the learned potential PET-MAD (on structures that it relaxed and DFT didn't) predicts that LiOH (P4/nmm) (ion: Li, by: vacancy) has a lithium vacancy migration energy E_m (machine-learning interatomic potential) of 0.40 eV and a Li vacancy migration barrier for 3D diffusion (machine-learning potential) of 0.41 eV.